DFT results

DD-PBE0 on HSE06 geometries run on alpha-quartz SiO2 (P3221), N on O's site next to S on O's site, charge 0, spin 1/2, about C1 symmetry, nucleus: O with 2 Si at 1.61 to 1.62 Å, 3.12 Å from the atom with the most spin finished: ¹⁷O hyperfine coupling (Axx + Ayy + Azz)/3 = -3.13 MHz, anisotropic ¹⁷O hyperfine coupling constant b (A∥ = a + 2b) = -1.12 MHz, CQ(¹⁷O) = -5.56 MHz, site spin magnetisation (Voronoi-cell integration) = 0.007 electrons
r2SCAN run on 4H-silicon carbide (#186), defect pair of a S-on-C substitution and the N interstitial, 4H polytype, charge -1, Cs symmetry, local vibrational mode: the only one finished: isotopic shift in harmonic frequency on replacing the defect's ¹⁴N with ¹⁵N = -18.2 cm-1
DD-PBE0 on HSE06 geometries run on monoclinic hafnium oxide, defect pair of a Ba-on-Hf substitution and a S-on-O substitution, charge -1, spin 1/2, on the O site with 3 Hf at a mean 2.08 Å, about C1 symmetry (remark: this charge is never the stable one) finished: sum of Ba atomic spin populations = 0.03 electrons, sum of Hf atomic spin populations = 0.00 electrons, sum of O atomic spin populations = 0.41 electrons, sum of S atomic spin populations = 0.56 electrons
LAK on r2SCAN geometries run on non-crystalline InGaZnO4, In atom (with a share of the trapped electrons; neighbours O at 2.10, 2.12, 2.18 and 2.34 Å; nearest metal In at 2.93 Å; 1.58 Å from the defect) at an O vacancy with one H 4.2 Å away (charge -1; as H on metal; the missing O was bonded to 2 In, 1 Ga and 1 Zn; the metals nearest to the vacant site are In at 1.6 Å, In at 2.0 Å, Zn at 2.2 Å, Ga at 3.3 Å and Ga at 3.4 Å) (remark: such values missed their lab check, which had only other elements; a learned potential made the glass; metals trap two of the electrons, and in HSE06 such forms are almost never as stable as charge +1) finished: C_Q (e²qQ/h) of ¹¹⁵In = 249 MHz, quadrupolar asymmetry parameter ηQ = 0.25
r2SCAN+rVV10 on rescaled rev-vdW-DF2 geometries run on Pd in place of one Al atom in the top plane of the Al/Ir-terminated IrAl(110) surface (remark: the same calculation in rev-vdW-DF2 missed its lab check on pure metals) finished: Pd_Al defect formation energy with chemical potentials from solid Pd and solid Al = 2.45 eV, energy of segregation from the corresponding site 4.4 Å deep to this site (negative if favorable) = -1.01 eV
r2SCAN+rVV10 run on fluorinated (111) face of bixbyite-structured Y2O3 carrying 3.1 bridging fluorine atoms per square nanometer, surface Y atom (bonded to 4 O and 2 F, and to Cl of the adsorbate; 0.9 Å below the adsorbate-free surface's top heavy atom) beside reacted SiMe3Cl (split into C3H9Si (on O) and Cl (on Y)), coverage 0.52 per nm² (remark: other products may be lower) finished: d_min(Y–O) = 2.11 Å, longest Y-O bond distance = 2.55 Å, d_min(Y–F) = 2.43 Å, longest Y-F bond distance = 2.48 Å, surface–adsorbate Y–Cl bond length = 2.90 Å
transition-state theory on RPBE with r2SCAN+rVV10's prefactor run on isolated W adatom at the A-type step (square microfacet) of Ag(111) (remark: the same calculation in r2SCAN+rVV10 missed its lab check on barriers; the adatom is metastable, as it's lower once it enters or rearranges the surface; only a scale, as the barrier is under 3 kT) finished: per-path rate constant for adatom hopping on the terrace at 25 °C = 2.1e+11 s⁻¹, per-path rate constant for adatom hopping on the terrace at 100 °C = 2.9e+11 s⁻¹, per-path rate constant for adatom hopping on the terrace at 250 °C = 4.2e+11 s⁻¹, per-path rate constant for adatom hopping on the terrace at 400 °C = 5.2e+11 s⁻¹
r2SCAN with a full core hole run on a-InGaO (In:Ga = 1:5), O atom (neighbours Ga at 1.83 Å (which has 4 O), Ga at 1.84 Å (4 O), Ga at 1.95 Å (5 O)), defect-free, quenched sample 7, 1 eV broadening, energy scale calibrated to ZnO's measured peak (remark: such values missed their lab check; a learned potential made the glass) finished: leading-edge position of the O K-edge XAS at σ_abs = 0.25 Mb = 532.89 eV, centroid energy of the O K-edge absorption spectrum between 528 and 548 eV = 539.20 eV, O K-edge NEXAFS peak position (1st of 4) = 534.5 eV, energy of the 2nd of 4 peaks in the O K-edge XANES = 537.7 eV, O K-edge photoabsorption peak location (no. 3 of 4) = 539.7 eV, O K-edge XANES peak energy (peak 4 of 4) = 544.6 eV
r2SCAN+rVV10 run on zinc blende GaN co-doped with 4.17% Li and 8.33% Hf on the cation sites, stress-free, one quasi-random Ga42Hf4Li2N48 cell (remark: not checked against measurements) finished: ΔE relative to wurtzite = 49.5 meV per formula unit
B3LYP-D4/C-PCM run on first transition state (TS1) along the pathway by which HF breaks the Si–N bond of Si(OH)3-N(CH3)SiH3 (a cluster representing SiCN) in water, 3 further explicit waters, etchant at 1 mol/L, associative path; at this point: Si-F forms finished: interatomic distance r(Si-N) for the bond to the departing group = 1.881 Å, abs(ν_imag) = 140 cm-1, incipient Si–F bond length = 2.427 Å, angle between the forming bond and the leaving-group bond = 179 degrees
r2SCAN+rVV10 run on otherwise adsorbate-free Si(001)(2×1) whose topmost atomic layer is Ge, reaction AsH* → As* + H* (decomposition of an adsorbed fragment; the group's H moves to a surface Ge atom that is two bonds from its site) bridging the two atoms of one dimer (Ge and Ge), 2.36 nm² cell (remark: the path was followed in a higher electronic state) finished: Δμz (outward), adsorbed-product state minus pre-step surface = -0.02 e Å
r2SCAN ΔSCF on r2SCAN+rVV10 geometries run on bare Pt(111), O atom (in C12H9Co2O6; bonded to C; O-C 1.17 Å; one of 4 alike) of reacted dicobalt hexacarbonyl tert-butylacetylene (split into C12H9Co2O6 (on Pt) and H (on Pt)), coverage 0.94 per nm² (remark: its lab check passed, but had no case like this; other products may be lower) finished: O 1s core-level binding energy (CLBE, Fermi-level reference, aligned to one measured peak) = 531.02 eV